DFT results

Q: What does PBEsol give for Se2Te5Zn7 [C2/m, No. 12]?
A: The mean Zn-site bond distance (CN = 6) is 2.901 Å.

Task: estimate the r2SCAN result for ZnMoO4 [P2/c].
Answer: mean Zn-site bond distance (CN = 6) 2.106 Å

Q: What does r2SCAN give for Mg2Se3TeZn2 [Cm, No. 8]?
A: The mean Zn-site bond distance (CN = 6) is 2.840 Å.

Q: What does r2SCAN give for Zn5S2SeTe2 [C2/m]?
A: The mean Zn-site bond distance (CN = 6) is 2.734 Å.